1. LaNi3PdGa (010) (#10), slab: large: RPBE oxygen adsorption energy calculated with the RPBE functional -1.07 eV
2. Li2TaNbO6 (#146): r2SCAN, of the electrons alone, at long wavelengths Δn 0.021, optical refractive index 2.189
3. NaAu2Zn3 (P6/mmm), (10-10) surface: RPBE (remark: relaxed again to a volume 10% larger than its try's) carbon adsorption energy calculated with the RPBE functional 3.89 eV
4. V5Se4 (001) (#12): DFT (r2SCAN) (remark: on (001), O next to V, H to Se) DFT-r2SCAN reaction barrier for H2O dissociation starting from the free molecule and clean surface 1.00 eV, r²SCAN barrier height ΔE‡ for dissociating adsorbed H2O 1.87 eV, transition-state energy ETS for dissociative adsorption of H2O (r²SCAN) 1.00 eV, final-state energy for H2O dissociation onto adjacent sites (r2SCAN) 0.99 eV
5. Ta2Ni3Ga (#194): r2SCAN+rVV10 bulk modulus 224 GPa
6. Hf2RuAl3 (#194): DFT (r2SCAN) theoretical density 8.94 g/cm3, ΔE vs. competing phases -21 meV atom⁻¹, E_coh per atom 5.62 eV atom⁻¹, electronic DOS g(EF) 0.58 per eV per atom
7. Ag7In(P2O7)4 (#5): DFT (r2SCAN) formation energy -1.67 eV atom⁻¹
8. NaPt4Ga2 (#136): DFT (r2SCAN) net spin moment 0.00 Bohr magnetons per atom
9. AgGa5Se4S4 (#111): DFT (r2SCAN) theoretical density 4.58 g/cm3, E_coh per atom 3.47 eV atom⁻¹
10. Mn2RhGe3 (#65): DFT (r2SCAN) volume per atom 16.0 A^3/atom
11. BaHfN2 (#129): r2SCANh volume per atom 17.9 A^3/atom
12. TaNiSi (013) (#62), without spin polarization: r2SCAN+rVV10 surface energy 2.96 J/m²